Simulation summary

PBEsol on HSE06 geometries predicts that Al on the Ge site neighboring Al on the Ge site in rutile GeO₂ (charge 0, spin 1, about Cs symmetry, nucleus: Ge with 6 O at 1.83 to 1.97 Å, 1.97 Å from the atom with the most spin) (remark: not a gapped ground state in this method) has a nuclear quadrupole coupling constant CQ of ⁷³Ge of 16.3 MHz and a local spin population from Voronoi analysis of -0.006 electrons.
LAK on r2SCAN geometries predicts that an O atom (neighbours Ga at 1.87 Å (which has 4 O), Ga at 1.89 Å (4 O), Ga at 2.04 Å (5 O); 3.32 Å from the defect) at an O vacancy with one H 2.5 Å away (charge -1; as H on metal; the missing O was bonded to 2 Ga and 2 Zn; the metals nearest to the vacant site are Zn at 1.6 Å, Ga at 2.1 Å, Ga at 2.2 Å, Zn at 2.4 Å and Ga at 3.6 Å) in amorphous GaZnO_x (Ga/Zn = 2/1) (remark: such values missed their lab check; a learned potential made the glass; metals trap two of the electrons) has a nuclear quadrupole coupling constant C_Q of ¹⁷O of 5.30 MHz and a quadrupolar asymmetry of 0.14.
PBEsol ΔSCF on r2SCAN+rVV10 geometries predicts that an F atom (bonded to Cl, and to Mg of the surface; one of 2 alike) of intact adsorbed ClF3 on pristine MgO(100) (at a coverage of 0.71/nm²) (remark: its lab check passed, but had no case like this; at best metastable, as a reacted form is lower; less sure, as electrons probably drifted into a level that the hole pulls down) has a F 1s core-level binding energy (CLBE, from the surface's pre-adsorption vacuum level, aligned to one measured peak) of 689.14 eV.
DFT (r2SCAN) gives an O atom (bonded to 4 In; 3.40 Å from the defect) at an O vacancy (charge +2; the missing O was bonded to 4 In; nearest metals In at 2.4 Å, In at 2.4 Å, In at 2.4 Å, In at 2.5 Å and In at 3.1 Å) in In₂O₃ in the amorphous state (remark: not checked against measurements; a learned potential made the glass; without the cell's charged background, about 0.2 eV higher per unit of positive charge; with the core hole its sign may differ) a ΔEB(O 1s, initial state) with respect to the pristine-film O average of 0.41 eV and an initial-state O 1s core-level binding energy shift relative to the same atom in the defect-free structure of 0.08 eV.
ωB97M-V/SMD//B3LYP-D4 predicts that the aqueous ZrF₃-OZr(OH)₃ + HF + H₃O⁺ reaction (Zr–O cleavage, ZrO₂ cluster model) (pathway with the new ligand coordinating to the metal first, 3 additional explicit waters, preformed etchant complex at 1 mol/L) (remark: this method missed its lab check; the metal has fewer neighbors than in many solids, so may react far more easily than its film; the metal may hold too few waters; ωB97M-V's barriers on metals are below measured ones; forms with a further bridge, which can be much lower, were left out) has a Δ‡G at 25 °C (greatest increase from the reactants or any preceding local minimum) of 40.7 kJ mol⁻¹ and a log10 of the per-bond transition state theory rate in s⁻¹ at 25 °C with 1 M preformed etchant complex of 5.7.
HISS gives O vacancy with added S near the amorphous HfO₂/amorphous InGa₃Zn₂O₈ interface (0.7 Å into the a-InGa₃Zn₂O₈ from interface 1) (remark: one site in one model; a nearby site is lower; a lower state of another sort isn't counted; a lower structure may be missing; includes a wider rearrangement of the stack; an unsure charge correction; not checked against measurements) a reaction energy for defect passivation referenced to orthorhombic S₈ (negative for exothermic), Fermi level at gap centre of amorphous InGa₃Zn₂O₈ of -5.00 eV and a passivation reaction energy using H₂S as the source and giving off H₂ (negative for exothermic), with EF at mid-gap of amorphous InGa₃Zn₂O₈ of -4.50 eV.
PBEsol + non-self-consistent spin-orbit coupling on rescaled r2SCAN geometries predicts that a freestanding 2.95 nm thick membrane with (001) surface orientation, made of NbAs [I4₁md] (20 atomic layers thick, inequivalent surfaces, Nb-terminated top covered by an ordered fluorine overlayer at 8.3 atoms nm⁻², T = 300 K, current ∥ the more conductive in-plane ⟨100⟩ axis) (remark: not checked against measurements) has a conductance per unit width in the ballistic limit of 9.00 G₀/nm, a ballistic conductance per unit cross-sectional area of 0.239 ×10¹⁵ S/m², an area-normalized ballistic conductance relative to bulk of 5.14 and a relative conductivity σ/σ_bulk (constant-τ approximation, same τ for both) of 4.36.
r2SCAN + T-matrix gives Nb on In's site in zinc-blende InP [F-43m] (charge +2) (remark: not checked against measurements; the defect's scattering is probably a little low; a charged defect's resonance can depend on the cell's size) a lowest phonon scattering resonance frequency (sharp or broad) from phase-shift analysis of 2.9 THz.